Computed values

We ran SCAN on a fluorine-for-carbon substitution (site 1 of 2) in ε-Fe2N-type ditungsten carbide (1 out of 9) and found that its electronic DOS in a window of about ±0.4 eV centered on the Fermi energy is 0.552 states/eV per atom.

We ran DFT (PBE) on Al<sub>3</sub>Cu<sub>4</sub> (space group R-3m, No. 166) and found that its electronic DOS in a window of about ±0.4 eV centered on the Fermi energy is 0.313 states/eV per atom.

When hafnium carbide (space group I4/mmm, No. 139) (with +1% equibiaxial strain applied parallel to (001)) is calculated with r2SCAN meta-GGA, the electronic DOS in a window of about ±0.4 eV centered on the Fermi energy is 0.126 states/eV per atom.

We ran r2SCAN meta-GGA on a silicon-for-carbon substitution in Sn<sub>5</sub>C<sub>3</sub> (space group P-43m, No. 215) (Si doping level: 16.7%) and found that its electronic DOS in a window of about ±0.4 eV centered on the Fermi energy is 0.247 states/eV per atom.

We ran DFT (PBE) on a germanium-for-aluminum substitution (site 1 of 2) in scandium trialuminide (space group P4/mmm, No. 123) (4.17% Ge-doped, under -1.5% (001) epitaxial strain) and found that its electronic DOS in a window of about ±0.4 eV centered on the Fermi energy is 0.337 states/eV per atom.

We ran DFT (PBE) on Pd substituting for Ni in Ni (space group Fm-3m) (1 in 27) and found that its electronic DOS in a window of about ±0.4 eV centered on the Fermi energy is 1.471 states/eV per atom, its near-E<sub>F</sub> spin polarization is -67.60 %, its total magnetization of the cell is 17.15 Bohr magnetons and its maximum atom-resolved spin moment is 0.663 Bohr magnetons.

We ran DFT (PBEsol) on a boron-for-nitrogen substitution (next to 5 Hf and 1 V) in VHf<sub>3</sub>N<sub>4</sub> (space group Cmmm, No. 65) (1 out of 16) (remark: doubtful) and found that its electronic DOS in a window of about ±0.4 eV centered on the Fermi energy is 0.378 states/eV per atom, its total magnetization of the cell is 2.499 Bohr magnetons and its maximum atom-resolved spin moment is 1.119 Bohr magnetons.

We ran DFT (PBEsol) on NbMo2CN2 (space group P-6m2) and found that its electronic DOS in a window of about ±0.4 eV centered on the Fermi energy is 0.269 states/eV per atom.

When neutral interstitial helium in gray arsenic (space group R-3m, No. 166) (periodic cell with 32 atoms) is calculated with r2SCAN meta-GGA, the electronic DOS in a window of about ±0.4 eV centered on the Fermi energy is 0.113 states/eV per atom.

When a gallium-for-silicon substitution (12-fold site) in C49 titanium disilicide (space group Cmcm, No. 63) (Ga doping level: 12.5%) is calculated with DFT (PBEsol), the electronic DOS in a window of about ±0.4 eV centered on the Fermi energy is 0.278 states/eV per atom.

We ran DFT (PBEsol) on a neutral silver self-interstitial in 4H-silver (periodic cell with 36 atoms) (remark: doubtful) and found that its electronic DOS in a window of about ±0.4 eV centered on the Fermi energy is 0.246 states/eV per atom.

When Si<sub>11</sub>C (space group Cm, No. 8) is calculated with revPBE, the electronic DOS in a window of about ±0.4 eV centered on the Fermi energy is 0.069 states/eV per atom.

When neutral silver on the antimony site in beta-MgAgSb (space group P4/nmm, No. 129) (periodic cell with 24 atoms) is calculated with SCAN, the electronic DOS in a window of about ±0.4 eV centered on the Fermi energy is 0.308 states/eV per atom.

We ran DFT (PBEsol) on an iodine-for-tellurium substitution in lutetium monotelluride (space group P6<sub>3</sub>/mmc, No. 194) (I doping level: 25%) and found that its electronic DOS in a window of about ±0.4 eV centered on the Fermi energy is 0.616 states/eV per atom.

When SrPtAs (space group P63/mmc) is calculated with DFT-LDA, the electronic DOS in a window of about ±0.4 eV centered on the Fermi energy is 0.557 states/eV per atom.

We ran DFT (PBEsol) on Co<sub>3</sub>Fe<sub>3</sub>Mn<sub>2</sub> (space group R-3m, No. 166) and found that its electronic DOS in a window of about ±0.4 eV centered on the Fermi energy is 1.019 states/eV per atom, its near-E<sub>F</sub> spin polarization is 20.47 %, its maximum atom-resolved spin moment is 2.530 Bohr magnetons and its formation energy referenced to the R-3m phases of MnFe<sub>3</sub> and MnCo<sub>3</sub> is -35.49 meV/atom.

When a neutral H interstitial in Tc2Al (space group I4/mmm) (27-atom cell) is calculated with AM05, the electronic DOS in a window of about ±0.4 eV centered on the Fermi energy is 0.455 states/eV per atom.

When NiFe<sub>2</sub>Mn (space group P4mm, No. 99) is calculated with LAK, the electronic DOS in a window of about ±0.4 eV centered on the Fermi energy is 0.572 states/eV per atom, the near-E<sub>F</sub> spin polarization is -56.17 % and the maximum atom-resolved spin moment is 3.560 Bohr magnetons.

When a lithium-for-palladium substitution (site 3 of 3) in Ni<sub>2</sub>Pd<sub>4</sub>Ge<sub>3</sub> (space group Amm2, No. 38) (Li doping level: 25%) is calculated with DFT (PBEsol), the electronic DOS in a window of about ±0.4 eV centered on the Fermi energy is 0.224 states/eV per atom.

When a neutral iron vacancy defect in NiPtFe<sub>2</sub> (space group Cmmm, No. 65) (periodic cell with 32 atoms) is calculated with r2SCAN meta-GGA, the electronic DOS in a window of about ±0.4 eV centered on the Fermi energy is 0.656 states/eV per atom, the near-E<sub>F</sub> spin polarization is -58.26 %, the total magnetization of the cell is 53.85 Bohr magnetons and the maximum atom-resolved spin moment is 3.225 Bohr magnetons.

We ran rev-vdW-DF2 on Mo<sub>2</sub>WTaS<sub>8</sub> (space group P3m1, No. 156) and found that its electronic DOS in a window of about ±0.4 eV centered on the Fermi energy is 0.189 states/eV per atom.

We ran r²SCAN+D3(BJ) on Cl substituting for S (next to 3 Mo) in MoVS4 (space group P-6m2) (1 in 16) and found that its electronic DOS in a window of about ±0.4 eV centered on the Fermi energy is 0.259 states/eV per atom, its near-E<sub>F</sub> spin polarization is -36.05 %, its total magnetization of the cell is 3.114 Bohr magnetons and its maximum atom-resolved spin moment is 0.692 Bohr magnetons.

We ran DFT-LDA on InGa<sub>2</sub>SbBi<sub>2</sub> (space group P3m1, No. 156) and found that its electronic DOS in a window of about ±0.4 eV centered on the Fermi energy is 0.112 states/eV per atom.

When a neutral tungsten vacancy defect (site 2 of 2) in ordered W<sub>0.75</sub>Mo<sub>0.25</sub>Si<sub>2</sub> (space group Pmmm, No. 47) (periodic cell with 24 atoms) is calculated with DFT (PBE), the electronic DOS in a window of about ±0.4 eV centered on the Fermi energy is 0.159 states/eV per atom.

We ran PW91 on a niobium-for-molybdenum substitution (site 1 of 2) in MoSiC<sub>2</sub> (space group P3m1, No. 156) (1 out of 8) and found that its electronic DOS in a window of about ±0.4 eV centered on the Fermi energy is 0.381 states/eV per atom.

When TaWMo3P5 (space group P3m1) is calculated with r2SCAN meta-GGA, the electronic DOS in a window of about ±0.4 eV centered on the Fermi energy is 0.409 states/eV per atom.

When an antimony-for-sulfur substitution (next to 5 S, 2 W and 2 Zr) in WZrS<sub>4</sub> (space group Pc, No. 7) (Sb doping level: 6.25%) is calculated with DFT (PBE), the electronic DOS in a window of about ±0.4 eV centered on the Fermi energy is 0.458 states/eV per atom.

When a zinc-for-arsenic substitution (8-fold site) in CuYAs<sub>2</sub> (space group P4/nmm, No. 129) (1 out of 16) is calculated with MS2, the electronic DOS in a window of about ±0.4 eV centered on the Fermi energy is 0.203 states/eV per atom.

We ran r²SCAN+rVV10 on Hf<sub>2</sub>CSn MAX phase (space group P6<sub>3</sub>/mmc, No. 194) and found that its electronic DOS in a window of about ±0.4 eV centered on the Fermi energy is 0.324 states/eV per atom.

When a neutral hydrogen self-interstitial in γ-zirconium monohydride (space group P4<sub>2</sub>/mmc, No. 131) (periodic cell with 32 atoms) is calculated with DFT (PBEsol), the electronic DOS in a window of about ±0.4 eV centered on the Fermi energy is 0.530 states/eV per atom.

When Ni<sub>7</sub>Pt<sub>5</sub>Fe<sub>2</sub>Mn<sub>2</sub> (space group P2, No. 3) is calculated with DFT (PBEsol), the electronic DOS in a window of about ±0.4 eV centered on the Fermi energy is 0.892 states/eV per atom, the near-E<sub>F</sub> spin polarization is -15.71 %, the maximum atom-resolved spin moment is 3.293 Bohr magnetons and the formation energy referenced to the Cmm2 phases of Fe<sub>4</sub>Pt<sub>5</sub>Ni<sub>7</sub> and Mn<sub>4</sub>Pt<sub>5</sub>Ni<sub>7</sub> is -4.654 meV/atom.

We ran DFT (PBEsol) on an antimony-for-germanium substitution in ordered Hf<sub>0.5</sub>Ti<sub>0.5</sub>Ge<sub>0.5</sub>Si<sub>1.5</sub> (space group C2, No. 5) (Sb doping level: 25%) and found that its electronic DOS in a window of about ±0.4 eV centered on the Fermi energy is 0.311 states/eV per atom.